Ru [P63/mmc, #194], unsupported 0.47-nm-thick nanosheet with (10-10) faces, made, 4 atomic layers, both faces Ru-terminated and cut 0.78 Å above the next layer, 300 K, current along [1-210]
functional: RPBE on rescaled r²SCAN geometries
remark: not checked against measurements
width-normalized ballistic conductance: 8.90 G₀/nm
ballistic conductance per unit area: 1.46 ×10¹⁵ S/m²
ballistic conductance per unit area relative to bulk: 1.01
σ/σ_bulk in the constant relaxation time approximation with τ = τ_bulk: 0.643

(0001)-oriented wurtzite-type GaN between B-terminated ZrB2(0001) electrodes at zero bias, 8 cation planes thick, AlB2-type ZrB2 strained to fit the film, abrupt single-domain model
functional: PBEsol on r²SCAN+rVV10 geometries
remark: the same calculation in r2SCAN+rVV10 missed its lab check; sensitive to the k-mesh; a band edge is near the Fermi level in r2SCAN+rVV10, so carriers may spill into the film; includes any change in the interface's bonding
change in the interfacial barrier EC − EF on ferroelectric switching (P away from minus toward the electrode): -1.23 eV

Ge2Sc [Cmcm, #63], r2SCAN structure, axes c < a < b
functional: HSE06
ballistic conductance per unit area across the (111) plane: 0.627 ×10¹⁵ S/m²

CH2CHCH2 adsorbed on Ir(111)
functional: rev-vdW-DF2
remark: this method missed its lab check
formation energy relative to CH4(g) and H2(g): 1.60 eV

intermediate formed when NbBr5 undergoes gas-phase ligand exchange with AlCl3 to yield NbBr4Cl and AlBrCl2, singlet, with both the old and the new bonds
functional: PW6B95-D3(BJ)//ωB97X-D3(BJ)
remark: not checked against measurements
enthalpy relative to the separated reactants at 298 K: -101.5 kJ/mol

hydroxylated MgO(111), with 13.1 bridging OH per nm², S atom (in C2H5S, which has no bond to the surface; bonded to C) of the adsorbed product of the step OH* + EtSH → SEt* + H2O, coverage 1.09 per nm²
functional: HSE06 ΔSCF on r²SCAN+rVV10 geometries
remark: its lab check passed, but had no case like this; the product may have lower forms
EB(S 2p3/2) (adsorbate-free surface E_vac = 0, calibrated to one experimental line): 164.01 eV

*CH3CH2CH2CH3 → *CH3CH2CH2CH2 + *H on CoSi2(111) (Si-terminated)
functional: harmonic transition-state theory on rev-vdW-DF2
remark: this method missed its lab check on barriers
log10(kf/s⁻¹) at 200 °C: -0.2
log10(kf/s⁻¹) at 300 °C: 1.9
log10(kf/s⁻¹) at 400 °C: 3.4
log10(k_rev/s⁻¹) at 300 °C, per site at unit coverages: 1.6
log10 of the reaction probability per gas-surface collision at 300 °C: -10.8

Σ3 (111)[1-10] symmetric tilt grain boundary of CsCl-structured NiAl with substitutional Ni on Al sites, 3.52 solute atoms per nm²
functional: PBEsol + Landauer transport
remark: the same calculation in r2SCAN missed its lab check on pure metals' clean boundaries; may not be converged
additional specific resistance due to the solute: 0.354 fΩ m²
RA: 1.03 fΩ m²
mean reflection coefficient for electrons: 52.8 %
area-normalized Landauer conductance: 0.5112 ×10¹⁵ S/m²